Q: What does r2SCAN + T-matrix and Boltzmann transport give for the point defect Ga_C in 3C-SiC (charge +1, 2 unpaired electrons, no free-carrier scattering, 1e20 defects/cm³) (remark: this method missed its lab check on dopants that give free carriers; the defect's scattering is probably a little low; leaves out scattering by the defect's spin or reorientation; rough, as its electronic state depends on the k-points)?
A: The average phonon-defect relaxation rate 1/τ at 2 THz, force-constant change only is 1.2 ns⁻¹, the average phonon-defect relaxation rate 1/τ at 3 THz, force-constant change only is 9.2 ns⁻¹, the average phonon-defect relaxation rate 1/τ at 4 THz, force-constant change only is 60 ns⁻¹, the average phonon-defect relaxation rate 1/τ at 6 THz, force-constant change only is 280 ns⁻¹, the average phonon-defect relaxation rate 1/τ at 8 THz, force-constant change only is 250 ns⁻¹ and the average phonon-defect relaxation rate 1/τ at 12 THz, force-constant change only is 130 ns⁻¹.